With r2SCAN on r2SCAN+rVV10 geometries, we obtain for the reaction P=O + HF → P(F)-OH of one molecule with one P=O bond in phosphosilicate glass (PSG) with P:Si = 1:8 (Si₃₂P₄O₇₄ model) (representative site with d(P=O) = 1.45 Å, nearest-neighbour O at 1.45, 1.57, 1.57 and 1.58 Å from the attacked P, =O atom bound to 1 P) (remark: barely checked against measurements; the glass is a bond-switching model; probably about 0.2 eV too low, to judge by coupled cluster on molecules) a TS energy (relative to the isolated molecule and bare glass) of 0.62 eV and a reaction barrier measured from the molecule's most stable state beside the bond of 1.28 eV.
Calculations on CsCl-type AgLi (space group Pm3̄m) with RPBE (remark: not checked against measurements) yield a dimensionless electron–phonon coupling λ_el-ph of 0.343, a λ_tr of 0.336 and an ω_ln (log-averaged phonon frequency) of 9.20 meV.
With DFT-r2SCAN, we obtain for an In atom (bonded to 4 O and 1 H; to 6 O without the defect; 1.85 Å from the defect) at interstitial H (charge -1; as H on metal; nearest metals Zn at 1.8 Å, In at 1.8 Å, In at 2.6 Å, In at 3.2 Å and Ga at 3.3 Å) in amorphous InGaZnO4 (remark: not checked against measurements; a learned potential made the glass; usually not the lowest form at this charge; includes a lasting rearrangement of the glass; without the cell's charged background, about 0.2 eV higher per unit of positive charge; with the core hole its sign may differ) a ΔE_B(In 1s, initial state) with respect to the pristine-film In average of 0.11 eV and an initial-state In 1s core-level shift (CLS) from the same atom's binding energy in the pristine structure of -0.20 eV.
With ωB97X-D3(BJ), we obtain for gaseous ZnMe(NEtMe)⁺ (doublet, cation of: (ethylmethylamido)(methyl)zinc) a zero-point energy of 3.942 eV.
With r2SCAN molecular dynamics, we obtain for a recoiling O atom in MgO (space group Fm-3m) (bonded to 6 Mg, 184-atom cell at 0 K, kicked along [-0.24 -0.73 1], 37° from pointing at a bonded neighbour, on a line that passes 0.7 Å from the O atom 2.9 Å ahead, one trajectory after a recoil of 24.8 eV) an E_pot(t = 29.05 fs) − E_pot(perfect crystal) of 15.64 eV, an E_pot(t = 41.08 fs) − E_pot(perfect crystal) of 18.56 eV, an E_pot(t = 63.23 fs) − E_pot(perfect crystal) of 18.60 eV, an E_pot(t = 92.86 fs) − E_pot(perfect crystal) of 16.73 eV, an E_pot(t = 141.38 fs) − E_pot(perfect crystal) of 15.79 eV and an E_pot(t = 208.5 fs) − E_pot(perfect crystal) of 15.16 eV.
Calculations on the gas-phase dissociation W(C2Me2)(CO)4 → W(C2Me2)(CO)3 + CO (C2Me2: 2-butyne) with r2SCAN-D4//ωB97X-D3(BJ) (remark: not checked against measurements) yield a bond dissociation energy at 0 K of 2.03 eV.
Calculations on the reaction N-AlMe2* + NH3 → N-AlMe(NH2)* + CH4 (co-reactant's ligand exchange; following N-H* + AlMe3 → N-AlMe2* + CH4; the grafted Al is bonded to one N and two NH2 of the surface) on β-Si₃N₄(0001) bearing 6.0 NH₂ groups and 6.0 NH groups per nm² (1.50 nm² supercell) with transition-state theory on rev-vdW-DF2//r2SCAN+rVV10 (remark: r2SCAN+rVV10 missed its lab check on barriers) yield a log10 r (r in s⁻¹ per free site), from the gas phase at 1 Torr and 100 °C of -14.8, a log10 r (r in s⁻¹ per free site), from the gas phase at 1 Torr and 200 °C of -11.2, a log10 r (r in s⁻¹ per free site), from the gas phase at 1 Torr and 300 °C of -8.9, a log10 r (r in s⁻¹ per free site), from the gas phase at 1 Torr and 400 °C of -7.2, a log10[k(100 °C)/s⁻¹], starting from the adsorbed state of -8.8 and a log10[k(200 °C)/s⁻¹], starting from the adsorbed state of -4.4.
Calculations on MoO(CH₃)F₃(a) → MoOF₃(a) + CH₃(a) on the molybdenum (110) surface with harmonic transition-state theory on r2SCAN+rVV10//rev-vdW-DF2 (remark: the same calculation in rev-vdW-DF2 missed its lab check on barriers) yield a log10(k_1/s⁻¹), forward step, T = 200 °C of 10.7, a log10(k_1/s⁻¹), forward step, T = 300 °C of 11.1, a log10(k_1/s⁻¹), forward step, T = 400 °C of 11.5 and a log10 k_b (s⁻¹ per site, unit coverages) at 300 °C of 4.5.
Calculations on the band of the Si-O stretch of O bonded to two In and Si (one mode per cell) at the reacting site after the step O-H* + SiMe3(NMe2) → O-SiMe3* + HNMe2 on hydroxylated bixbyite In2O3(111), with 3.4 bridging OH per nm² (1.8 nm² cell) with r2SCAN+rVV10 (remark: not checked against measurements; noisy force constants; the product may have lower forms) yield an infrared band strength per cell for out-of-plane polarisation of 180 km/mol.
Calculations on the gas-phase reaction BiH2Me → BiH + CH4 with ωB97M(2)//PBE0-D3(BJ) (remark: not checked against measurements; spin-orbit coupling is treated only roughly) yield a ΔH(298 K) of reaction of -28.1 kJ mol⁻¹.
With ωB97M-V without VV10//ωB97X-D3(BJ), we obtain for gaseous YCl3(OH2) (name: aquatrichloroyttrium) (remark: not checked against measurements) a mean static electronic polarizability ⟨α⟩ of 13.0 Å3.
Calculations on an In atom (bonded to 4 O at 2.05 to 2.18 Å and 1 N at 2.19 Å; bonded to the added N; 1.0 Å into the amorphous InGaZnO4 from the interface) at an O vacancy with added N (charge +2; spin moment 1 μB; 2.6 Å into the amorphous InGaZnO4 from the interface) in a stack of amorphous Al2O3 on amorphous InGaZnO4 with r2SCAN ΔSCF on HSE06 geometries (remark: atoms' shifts narrowly missed their lab check; one small model of the interface; the mean of any spin-split line; includes a wider rearrangement of the stack; atoms move off their sites) yield a defect-induced shift in the In 3d binding energy of the same atom of -0.14 eV.
Calculations on the reaction O-SiH2(NHtBu)* + NH3 → O-SiH2(NH2)* + tBuNH2 (co-reactant's ligand exchange; following O-H* + SiH2(NHtBu)2 → O-SiH2(NHtBu)* + tBuNH2; the grafted Si is bonded to one O of the surface) on OH-terminated α-cristobalite SiO₂(101), 4.9 single SiOH/nm² (1.63 nm² supercell) with transition-state theory on ωB97M-V//r2SCAN+rVV10 (remark: r2SCAN+rVV10 missed its lab check on barriers; a higher saddle may lie on the way; a lower path may exist; the products lie above the transition state) yield a log10[k(300 °C)/s⁻¹], starting from the adsorbed state of 3.7 and a log10[k(400 °C)/s⁻¹], starting from the adsorbed state of 4.8.
Calculations on solid Ru(C11H16)(acac)2 (C11H16 has SMILES CC1=CCC2CC1CC=C2C) (molecular crystal, SG C2/c, 4 f.u./primitive cell) with PBE0-D4//rev-vdW-DF2 (remark: the same calculation in rev-vdW-DF2 missed its lab check on differences between like compounds) yield a static sublimation energy without vibrational contributions of 109.4 kJ mol⁻¹, a latent heat of sublimation at 298 K, estimated by subtracting 2RT from the static energy of 104.4 kJ mol⁻¹ and a ΔE_disp (D4 part of the static sublimation energy) of 132.6 kJ mol⁻¹.
Calculations on the etch step (*Si)2GeF2 + HF(g) → (*Si)GeF3 + *SiH (HF breaking the Ge-Si back bond; once the site has reacted with 1 HF) on Si₀.₅Ge₀.₅(100)-(2×1) slab with every dimer atom bonded to a single H (four-coordinate germanium site, initial bond distances 1.74 and 1.76 Å to fluorine, 2.39 and 2.39 Å to silicon, 1.22 nm² cell) with ωB97M-V//r2SCAN+rVV10 with a CCSD(T) cluster correction (remark: r2SCAN+rVV10 missed its lab check on barriers; one random arrangement of the alloy) yield an E_a from the adsorbed state of 2.34 eV, an apparent activation barrier relative to the separated reactants of 1.93 eV and a backward reaction barrier of 2.19 eV.
Calculations on Pca2_1 ZrO₂:Sn with 6.25% Sn on the cation sublattice and 1.56% uncompensated O vacancies on the O sublattice (fully relaxed, one Zr₃₀Sn₂O₆₃ special quasirandom structure (SQS), single-domain, x_1 along the long axis and x_3 along P, with P referenced to fluorite) with DFT-PBEsol (remark: not checked against measurements) yield a piezoelectric coefficient d33 of -2.3 pm/V, a piezoelectric coefficient d31 of -3.7 pm/V, a piezoelectric coefficient d32 of -3.6 pm/V, a piezoelectric coefficient d15 of -4.4 pm/V, a piezoelectric coefficient d24 of 9.3 pm/V and a d33,f of a substrate-clamped film along the c axis of -4.50 pm/V.